Computed values

According to RPBE//r²SCAN+rVV10, the removal of one surface atom as Ge(g) on initially bare Si0.5Ge0.5(100), with buckled dimers (p(2×2)), after adsorbing 9.8 O per nm² (1.23 nm² cell) (remark: not checked against measurements; a rebuilt layer, which a real surface needn't reach; an upper bound; one random arrangement of the alloy) has a removal energy at the easiest site found, with any ligands taken from the surface of 5.63 eV.
According to PBEsol ΔSCF on r²SCAN+rVV10 geometries, a surface O atom (bonded to Si, and to Hf of the adsorbate; 0.2 Å above the adsorbate-free surface's top heavy atom) beside reacted HfCp(NMe2)3 (turned into C11H24HfN3 (with H from the slab, on O)) on OH- and NH-covered beta-phase Si3N4(0001) (6.0 and 6.0 per nm², respectively) (areal coverage of 0.67 per square nanometer) (remark: its lab check passed, but had no case like this; the surface is metastable, as it has a lower form; other products may be lower) has a binding energy Eb of the oxygen 1s level with respect to the vacuum level of the surface without adsorbates (calibrated to one measured line) of 535.60 eV.
At the HSE06 on r²SCAN geometries level, a Ga atom (bonded to 4 O; 3.95 Å from the defect) at interstitial H (charge -1; as a hydroxyl; nearest metals Ga at 2.4 Å, Ga at 2.4 Å, Ga at 2.5 Å, Ga at 3.0 Å and Ga at 3.2 Å) in Ga2O3 in the amorphous state (remark: such values missed their lab check; a learned potential made the glass; metals trap two of the electrons) shows a ⁷¹Ga quadrupolar coupling constant C_Q of 21.2 MHz.
According to r²SCAN with semicore states, an O atom (bonded to 4 In at 2.15 to 2.28 Å) in amorphous phase of In-Ga-Zn-O with 4:1:1 cation stoichiometry (quenched, defect-free, sample ID 5) (remark: such values missed their lab check; a learned potential made the glass) has a C_Q (e²qQ/h) of ¹⁷O of 2.00 MHz.
According to rev-vdW-DF2, Mo((CH3)3CN)2Cl2 adsorbed on Mo(110) precovered with 9.1 NH per nm² (in-plane cell area 1.75 nm²) (remark: the layer rearranges into a higher form than its reference, and a lower one may exist; the layer has a lower arrangement that the search missed) has a minimum Mo(ads)-Mo(surf) bond distance of 2.55 Å, a closest N(ads)–Mo(surf) contact of 2.04 Å, a closest Cl(ads)–Mo(surf) contact of 2.52 Å, a maximum C-C bond length within the adsorbate of 1.54 Å, an intra-adsorbate Mo–N bond length of 1.94 Å and an intra-adsorbate C–N bond length of 1.49 Å.
According to rev-vdW-DF2, Ru(CO)5 adsorbed on Ru(0001) precovered with 3.8 CO per nm² (1.59 nm² cell) (remark: a ligand is bound by another atom than usual; it may split as it lands) has a sum of net atomic Bader charges over the adsorbate of -1.27 e, a Δφ on adsorption of 0.15 eV and a highest harmonic vibrational frequency of the adsorbate of 2032 cm⁻¹.
At the r2SCAN meta-GGA level, an O atom (bonded to 2 In and 1 Zn; 2.43 Å from the defect) at interstitial H (charge -1; as H on metal; nearest metals Zn at 1.6 Å, Zn at 1.9 Å, In at 2.2 Å, Zn at 3.0 Å and In at 3.4 Å) in amorphous indium-zinc oxide (1:2 In:Zn) (remark: not checked against measurements; a learned potential made the glass; usually not the lowest form at this charge; without the cell's charged background, about 0.2 eV higher per unit of positive charge; with the core hole its sign may differ) shows an initial-state O 1s core-level binding energy shift relative to the O average in the defect-free film of -0.04 eV and an O 1s binding energy shift in the initial-state approximation, relative to the same atom without the defect of -0.02 eV.
At the HSE06 ΔSCF on r²SCAN geometries level, a Ga atom (neighbours O at 1.84, 1.86 and 1.89 Å; H at 1.53 Å; nearest metal Zn at 2.85 Å; 1.53 Å from the defect) at an O vacancy with one H 3.9 Å away (charge -1; as H on metal; the missing O was bonded to 2 In and 1 Ga; the metals nearest to the vacant site are In at 1.6 Å, In at 2.0 Å, In at 2.9 Å, In at 3.5 Å and Ga at 3.5 Å) in low-density amorphous InGaZnO4 (5.24 g/cm³) (remark: not checked against measurements; a learned potential made the glass; metals trap two of the electrons, and in HSE06 such forms are almost never as stable as charge +1; without the cell's charged background, about 0.2 eV higher per unit of positive charge) shows an EB(Ga 2p) − ⟨EB(Ga 2p, defect-free film)⟩ of 0.29 eV.
According to r²SCAN+rVV10, the reaction Hf(acac)3* + F* + Hacac(g) → Hf(acac)4* + HF(g) at a top Hf atom (originally bonded to 6 F) on HfF4 (-111) surface (surface area of 1.78 nm² per cell) (remark: not checked against measurements; a state may be metastable; crowded by its periodic images) has a ΔE of ligand uptake of 0.32 eV.
At the HSE06 on r²SCAN geometries level, Cu on Zn's site at the threading screw (c-type) dislocation in ZnO (P63mc) (Burgers vector [0001], line along [0001], lowest core structure found, one defect per 10.4 Å of line) (remark: the same calculation in r2SCAN missed its lab check in Si) shows a binding energy to the dislocation (positive = attractive) at a Fermi level 0.39 eV above the VBM of 1.79 eV and a binding energy to the dislocation (positive = attractive) at a Fermi level 2.42 eV above the VBM of 1.23 eV.
According to RPBE, an C atom replacing Si at the coincident-lattice interface between tetragonal MoSi2(110) and the O-terminated (0001) face of α-quartz SiO2 (area per solute 1.59 nm², supercell with 9:7 surface cells, rotation angle 19°, in-plane strains in SiO2 of 4.4% and 4%) (remark: the same calculation in r2SCAN missed its lab check; an idealized interface, with no sites tried inside the SiO2; the partner has distorted; the conductor would break within itself first; the fracture surfaces are metastable; the bare oxygen-rich face may have a lower form) has a Rice-Wang strengthening energy per solute atom (positive = strengthening, negative = embrittling), solute remaining on the MoSi2 surface of -1.25 eV.
At the binary-encounter-Bethe (BEB) theory on G0W0 levels//ωB97X-D3(BJ) level, gaseous BH2 (name: boron dihydride) (remark: not checked against measurements) shows an electron energy at the ionization cross section maximum of 62 eV.